Computed values

amorphous InGaZnO4 of low density (5.53 g/cm³), In atom (neighbours O at 2.05, 2.08, 2.11, 2.16 and 2.22 Å; nearest metal Ga at 3.00 Å; 5.55 Å from the defect) at an O vacancy (charge +1; the missing O was bonded to 2 In and 1 Ga; nearest metals In at 2.0 Å, In at 2.2 Å, Ga at 2.8 Å, Zn at 3.8 Å and Zn at 4.0 Å) by HSE06 on r2SCAN geometries (remark: not checked against measurements; a learned potential made the glass; this method's Ga and In couplings were 30 to 70% too small in two measured radicals; the isotropic part lacks core polarization; this form is never the stable one in HSE06) → isotropic hyperfine interaction with the indium-115 nucleus 23.6 MHz, smallest-magnitude principal value of the ¹¹⁵In hyperfine tensor 22.0 MHz, second-strongest principal hyperfine coupling to the indium-115 nucleus 22.3 MHz, ¹¹⁵In hyperfine coupling tensor principal component (largest in magnitude) 26.5 MHz